Computed values

PbBrCl (R-3m) was studied in HSE06, where its calculated smallest valence-to-conduction band separation at the same k-point equals 3.66 eV, its calculated E_g (with SOC) equals 2.94 eV and its calculated smallest direct gap including spin–orbit coupling (SOC) equals 3.10 eV.

NaMoCl6 (P42/m) was studied in r2SCAN+U+rVV10, where its formation energy from the elements equals -1.18 eV/atom.

Within r2SCAN+rVV10, C8H7ClN2 (C2/c) is found to have a number of electrons in occupied 2p states per C atom of 2.7, an occupied C 2p band centre relative to the VBM of -5.19 eV, a number of electrons in occupied 1s states per H atom of 0.7, an occupied H 1s band centre relative to the VBM of -5.93 eV, a number of electrons in occupied 2p states per N atom of 3.3 and an occupied N 2p band centre relative to the VBM of -4.37 eV.

Within r2SCAN, rhombohedral HfLi₃Sc₃Se₈ (R3̄m) is found to have an in-plane (ab) electron effective mass of 0.60 m₀ and an electron effective mass along the c axis of 1.1 m₀.

Within r2SCAN+rVV10, monoclinic P₂S₆SbTl (P2₁) is found to have a stiffness matrix element C46 of 3.1 GPa.

Within r2SCAN, monoclinic AlCeCo (C2/m) is found to have an interband ε_2 averaged over 800–2500 nm of 30.

triclinic CrCsF₆Rb₂ (P1̄) was studied in r2SCAN+U, where its zz component of the Cs electric-field-gradient tensor in its principal axis system equals -7.06 ×10²¹ V/m², its Cs-site field-gradient asymmetry parameter equals 0.94, its magnitude of the Cs quadrupole coupling constant equals 0.585 MHz, its frequency of the uppermost Cs NQR line equals 0.114 MHz, its zz component of the Rb electric-field-gradient tensor in its principal axis system equals -2.60 ×10²¹ V/m² and its Rb-site field-gradient asymmetry parameter equals 0.93.

Within r2SCAN, monoclinic Ca₂MgSe₄Y (P2/m) (remark: metallic, and in good metals electrons carry most of the heat) is found to have a ratio of bulk to shear moduli (K/G) of 1.60, a longitudinal elastic wave velocity (v_l) of 5.08 km/s, a speed of sound (transverse waves) of 2.97 km/s, an average acoustic velocity of 3.29 km/s, a θ_D of 339 K and a theoretical minimum κ_L of 0.73 W/m-K.

Within r2SCAN, rhombohedral AmO₆RhSr₃ (R3̄c) is found to have a m*_h,∥c of 38 m₀.

C7H11NO4S (P-1) was studied in r2SCAN+rVV10, where its magnitude of the S quadrupole coupling constant equals 1.65 MHz and its frequency of the uppermost S NQR line equals 0.921 MHz.

hexagonal Sc₂SeTe (P6₃/mmc) was studied in r2SCAN, where its Sc 3d PDOS at E_F (states/eV/Sc atom) equals 0.67, its Te 5s PDOS at E_F (states/eV/Te atom) equals 0.003, its Te 5p PDOS at E_F (states/eV/Te atom) equals 0.032 and its Se 4p PDOS at E_F (states/eV/Se atom) equals 0.018.

Within r2SCAN shifted to the HSE06 gap, monoclinic B₁₀Ba₄ClF₂NaO₁₈ (P2₁/c) is found to have a n (λ = 589 nm, E at 5° to c) of 1.65, a refractive index at 589 nm for light polarized along b of 1.65 and a n(589 nm) nearly ⊥ bc of 1.66.